- magnesium tantalum niobium oxide (MgTaNbO6) [P-421m, tetragonal], (100) surface, slab thickness = 4.7 Å: PBEsol IP 8.0 eV